{"compound": "Mo3 Si3 Ti2", "space_group": "No. 72", "system": "(100)-oriented surface, t_film = 9.6 Å", "method": "vdW-DF3-opt1", "DOS within ~0.2 eV of E_F [states/eV per atom]": 0.960}
{"compound": "Pd1 Rh2 Ti3", "space_group": "No. 123", "system": "(110)-oriented surface, t_film = 8.2 Å", "method": "r2SCAN+SOC", "DOS within ~0.2 eV of E_F [states/eV per atom]": 1.077}
{"compound": "In6 Mg2 Sr1", "space_group": "No. 71", "system": "(100)-oriented surface, t_film = 8.9 Å", "method": "PBEsol", "DOS within ~0.2 eV of E_F [states/eV per atom]": 0.490}
{"compound": "Ba8AuIn2", "space_group": "C2/m", "system": "(110) surface, 11.2 Å film", "method": "HSE06", "DOS within ~0.2 eV of E_F [states/eV per atom]": 0.919}
{"compound": "Co1 Ir2", "space_group": "No. 12", "system": "(100)-oriented surface, t_film = 4.7 Å", "method": "r2SCAN+rVV10", "DOS within ~0.2 eV of E_F [states/eV per atom]": 0.967, "spin polarization near the Fermi level [%]": -20.32, "max. atomic spin moment m_s [μ_B]": 2.045}
{"compound": "Mo1 Ta5", "space_group": "No. 12", "system": "(100)-oriented surface, t_film = 4.9 Å", "method": "PBEsol", "DOS within ~0.2 eV of E_F [states/eV per atom]": 0.694}
{"compound": "Au2 In1 Sb1", "space_group": "No. 187", "system": "(11-20)-oriented surface, t_film = 8.6 Å", "method": "HSE06", "remark": "doubtful", "DOS within ~0.2 eV of E_F [states/eV per atom]": 0.365}
{"compound": "Sc4CoPd2Zn", "space_group": "R-3m", "method": "PBEsol", "DOS within ~0.2 eV of E_F [states/eV per atom]": 0.630}
{"compound": "Al3 Ga2 Mg2", "space_group": "No. 12", "system": "(110)-oriented surface, t_film = 11.2 Å", "method": "LDA", "remark": "doubtful", "DOS within ~0.2 eV of E_F [states/eV per atom]": 0.344}
{"compound": "Ca1 Sr3 Zn2", "space_group": "No. 123", "system": "(110)-oriented surface, t_film = 8.2 Å", "method": "optB88-vdW", "remark": "doubtful", "DOS within ~0.2 eV of E_F [states/eV per atom]": 0.881}
{"compound": "Te2 Y1", "space_group": "No. 129", "system": "(100)-oriented surface, t_film = 6.6 Å", "method": "PBEsol", "DOS within ~0.2 eV of E_F [states/eV per atom]": 0.623}
{"compound": "C1 Mo2", "space_group": "No. 58", "system": "(010)-oriented surface, t_film = 13.0 Å", "method": "PBEsol", "DOS within ~0.2 eV of E_F [states/eV per atom]": 0.645}
{"compound": "Sn1 Zr3", "space_group": "No. 63", "system": "(001)-oriented surface, t_film = 10.3 Å", "method": "PBEsol", "DOS within ~0.2 eV of E_F [states/eV per atom]": 1.254}
{"compound": "S1 Se1 Ta1", "space_group": "No. 160", "method": "r2SCAN+rVV10", "DOS within ~0.2 eV of E_F [states/eV per atom]": 0.745, "⟨v_F⟩ [10⁵ m/s]": 2.753}
{"compound": "YSc2N", "space_group": "R-3m", "system": "(11-20) surface, 6.5 Å film", "method": "r2SCAN+D3(BJ)+SOC", "DOS within ~0.2 eV of E_F [states/eV per atom]": 1.161}
{"compound": "Fe1 Ni1 Si2 Zr1", "space_group": "No. 119", "system": "(100)-oriented surface, t_film = 5.6 Å", "method": "PBEsol", "DOS within ~0.2 eV of E_F [states/eV per atom]": 0.824, "spin polarization near the Fermi level [%]": 8.46, "max. atomic spin moment m_s [μ_B]": 1.282}
{"compound": "Au3 Pd7", "space_group": "No. 12", "system": "(100)-oriented surface, t_film = 14.0 Å", "method": "PBEsol", "DOS within ~0.2 eV of E_F [states/eV per atom]": 1.378}
{"compound": "Cu1 Ni1 Rh1 Zn1", "space_group": "No. 216", "system": "(110)-oriented surface, t_film = 6.1 Å", "method": "LDA", "DOS within ~0.2 eV of E_F [states/eV per atom]": 1.325, "spin polarization near the Fermi level [%]": -31.69, "max. atomic spin moment m_s [μ_B]": 0.298}
{"compound": "CuAl3", "space_group": "R-3m", "system": "(11-20) surface, 4.2 Å film", "method": "optB86b-vdW", "DOS within ~0.2 eV of E_F [states/eV per atom]": 0.424}
{"compound": "Heusler Co2MnGa", "space_group": "Fm-3m", "system": "(110) surface, 4.0 Å film", "method": "PBEsol", "DOS within ~0.2 eV of E_F [states/eV per atom]": 1.200, "spin polarization near the Fermi level [%]": -29.11, "max. atomic spin moment m_s [μ_B]": 3.181}
{"compound": "C1 N3 Ti3 V1", "space_group": "No. 160", "system": "(11-20)-oriented surface, t_film = 7.4 Å", "method": "HSE06", "DOS within ~0.2 eV of E_F [states/eV per atom]": 0.304}
{"compound": "Ba1 Co1 Mn1 P2", "system": "(100) surface slab, with a thickness of about 8 Å", "method": "PBEsol", "DOS within ~0.2 eV of E_F [states/eV per atom]": 0.654, "spin polarization near the Fermi level [%]": -40.37, "max. atomic spin moment m_s [μ_B]": 2.732}
{"compound": "Ag1 La1 Sb2", "space_group": "No. 129", "method": "r²SCAN", "remark": "doubtful", "DOS within ~0.2 eV of E_F [states/eV per atom]": 0.201}
{"compound": "NiAgCu2", "space_group": "I4/mmm", "method": "LDA", "DOS within ~0.2 eV of E_F [states/eV per atom]": 0.453, "⟨v_F⟩ [10⁵ m/s]": 5.564}